First-principles data

(11-20)-oriented PtK2C2 surface [P-3m1], 10.2 Å film / r²SCAN / EA 1.49 eV
In4TeSe2S [Cm] / HSE06@PBE / computed E_g 1.01 eV